Tl2Ga2Te3 in R-3m; PBEsol; formation energy from the elements -0.22 eV per atom
ScAuAl in P-62m; r2SCAN; calculated energy gap 0.00 eV